Computed values

RPBE on r2SCAN geometries run on W2C [P-31m], vacancy-mediated scandium diffusion, substitutional on the W site, paired with a W vacancy, chemical potentials limited by the elemental phases or spontaneous vacancy formation, competing compounds neglected (remark: the same calculation in r2SCAN missed its lab check; diffusion in real samples may be far faster) finished: Ea for diffusion, equilibrium cv, W-rich = 4.44 eV, Ea for diffusion, equilibrium cv, C-rich = 4.39 eV